HSEsol predicts that orthorhombic Cs3Mn2CrF12 (Amm2) has a net magnetic moment μ of 0.61 μ_B/atom.
PBEsol predicts that Hf2TiVO8 (Cm) (-2.25% uniaxial strain along [001], other dimensions held) has a net magnetic moment μ of 0.08 μ_B/atom.
PBE+U predicts that rhombohedral Ca6Mn3FeO12 (R32) has a net magnetic moment μ of 0.23 μ_B/atom.
PBE predicts that rhombohedral RuAu4 (R-3m) (-0.75% biaxial strain in the (0001) plane) has a net magnetic moment μ of 0.19 μ_B/atom.
PBEsol predicts that tetragonal TbNi2B2C (I4/mmm) has a net magnetic moment μ of 0.97 μ_B/atom.
PBE gives orthorhombic Li2InFeS4 (F222) a net magnetic moment μ of 0.00 μ_B/atom.
PBEsol gives cubic SmS (Fm-3m) (+2% uniaxial strain along [110]) a net magnetic moment μ of 2.93 μ_B/atom.
PBE predicts that orthorhombic VNbO4 (Cmmm) (-2% biaxial strain in the (100) plane) has a net magnetic moment μ of 0.30 μ_B/atom.
PBEsol predicts that cubic Fe3GaP (Pm-3m) has a net magnetic moment μ of 1.05 μ_B/atom.
PBE predicts that CoAl (Pm-3m) (on the lattice of RuAl) has a net magnetic moment μ of 0.04 μ_B/atom.
TPSS predicts that tetragonal Co5Ge2Si3 (P4/mmm) has a net magnetic moment μ of 0.33 μ_B/atom.
r2SCAN predicts that monoclinic Li5Ag3MnO6 (Cc) has a net magnetic moment μ of 0.20 μ_B/atom.
MS2 gives zb-CrSb a net magnetic moment μ of 1.50 μ_B/atom.
PBE gives CuAlCr4S8 (F-43m) (-0.75% biaxial strain in the (001) plane) a net magnetic moment μ of 0.86 μ_B/atom.
PBE predicts that orthorhombic MnFe2Ni3 (Pmmm) (-3.6% biaxial strain in the (100) plane) has a net magnetic moment μ of 1.29 μ_B/atom.
HSE06+D3(BJ) gives tetragonal LaTiAl2O6 (I-42m) (at 1.5 GPa) a net magnetic moment μ of 0.10 μ_B/atom.
PBE+U gives orthorhombic MgCr3O6 (Cmmm) a net magnetic moment μ of 0.80 μ_B/atom.
PBE+D3(BJ) predicts that tetragonal Cu2Cd3Sn3O8 (P4mm) has a net magnetic moment μ of 0.01 μ_B/atom.
r2SCAN gives RuCoNi2Al4 (R-3m) a net magnetic moment μ of 0.20 μ_B/atom.
WC predicts that Fe (Im-3m) (+1.6% biaxial strain in the (001) plane, other dimensions held) has a net magnetic moment μ of 2.06 μ_B/atom. When unstrained Fe (Im-3m) is measured, the saturation moment per atom is 2.22 μB (bulk).
r2SCAN gives LaZnFeO4 (R3m) (on the lattice of LuZnFeO4) a net magnetic moment μ of 0.67 μ_B/atom.
r2SCAN predicts that tetragonal Cd2Co3O5 (I-4m2) has a net magnetic moment μ of 0.90 μ_B/atom.
r2SCAN gives hexagonal FeNbSe4 (P-6m2) (-2.4% biaxial strain in the (0001) plane) a net magnetic moment μ of 0.30 μ_B/atom.
PBEsol gives orthorhombic Mn3FePd3Ni (Imm2) (remark: not the ground state) a net magnetic moment μ of 2.01 μ_B/atom.
PBE+U predicts that MnS (I-4m2) (+2% biaxial strain in the (001) plane) has a net magnetic moment μ of 0.00 μ_B/atom.
PBE gives orthorhombic MnCoPdNi (Pmm2) a net magnetic moment μ of 1.59 μ_B/atom.
PBE predicts that rhombohedral LuFeAl2O6 (R32) (remark: not the ground state) has a net magnetic moment μ of 0.50 μ_B/atom.
LDA (VWN) gives orthorhombic Fe2Co (Fmmm) a net magnetic moment μ of 2.20 μ_B/atom.
PBEsol gives a two-dimensional (2D) nanosheet of VTe2 (+2% biaxial strain in its plane) (remark: doubtful) a net magnetic moment μ of 0.25 μ_B/atom.
LDA+U gives wolframite NiWO4 (spins ferromagnetic) a net magnetic moment μ of 0.33 μ_B/atom.
PW91 predicts that orthorhombic Na5MnO4 (Pmn2_1) (spins ferromagnetic) has a net magnetic moment μ of 0.40 μ_B/atom.
r2SCAN gives NaV6O15 (Cm) a net magnetic moment μ of 0.04 μ_B/atom.